At the r²SCAN level, Rh3Tl2KF12 (R-3m) shows an energy separation between the two highest valence bands of 0.03 eV.

At the r²SCAN level, ordered Sn0.875Ge0.125O2 (Immm) shows an energy separation between the two highest valence bands of 0.51 eV.

At the r²SCAN level, cuprous fluoride (I41/amd) shows an energy separation between the two highest valence bands of 0.12 eV.

According to r²SCAN, YAgC2O6 (C2/c) has an energy separation between the two highest valence bands of 0.00 eV.

At the r2SCAN+rVV10 level, Sn2BiKF8 (P2/m) shows an energy separation between the two highest valence bands of 1.06 eV.

According to r²SCAN, KScSnF6 (P3) has an energy separation between the two highest valence bands of 2.17 eV.

At the r2SCAN+rVV10 level, NbFr2OCl5 (I4mm) shows an energy separation between the two highest valence bands of 0.00 eV.

At the r²SCAN level, icosahedral boron arsenide (B6As) shows an energy separation between the two highest valence bands of 0.00 eV.

According to r²SCAN, ErAG (Ia-3d) has an energy separation between the two highest valence bands of 0.00 eV.

At the r²SCAN level, MgP2 (P21/c) shows an energy separation between the two highest valence bands of 0.00 eV.

At the r2SCAN+rVV10 level, NH4AsO2 (P21/c) shows an energy separation between the two highest valence bands of 0.00 eV.

According to r²SCAN, ZnWO4 (P2/c) has an energy separation between the two highest valence bands of 0.04 eV.

At the r2SCAN+rVV10 level, C4H12O3P2 (C2/c) shows an energy separation between the two highest valence bands of 0.00 eV.

At the r2SCAN+rVV10 level, Sn2KBr5 (I4/mcm) shows an energy separation between the two highest valence bands of 0.01 eV.

According to r2SCAN+rVV10, CuK2HCl6 (P21/c) has an energy separation between the two highest valence bands of 0.00 eV.

According to r2SCAN+rVV10, C38H28N2O8 (P-1) has an energy separation between the two highest valence bands of 0.00 eV.

At the r2SCAN+rVV10 level, YCa2KBr8 (P2/m) shows an energy separation between the two highest valence bands of 0.09 eV.

At the r2SCAN+rVV10 level, K2S (P63/mmc) shows an energy separation between the two highest valence bands of 0.47 eV.

According to r2SCAN+rVV10, ThK2I2Br4 (I4/mmm) has an energy separation between the two highest valence bands of 0.00 eV.

According to r2SCAN+rVV10, XeF2N2O4 (P-1) has an energy separation between the two highest valence bands of 0.85 eV.

At the r²SCAN level, ScCa2SbO6 (P21/m) shows an energy separation between the two highest valence bands of 0.19 eV.

According to r²SCAN, LiSiF5 (C2/c) has an energy separation between the two highest valence bands of 0.00 eV.

According to r²SCAN, VNaF6 (C2/m) has an energy separation between the two highest valence bands of 0.00 eV.

According to r2SCAN+rVV10, (H3O)Sc(H5O2)F5·2H2O (Pc) has an energy separation between the two highest valence bands of 0.00 eV.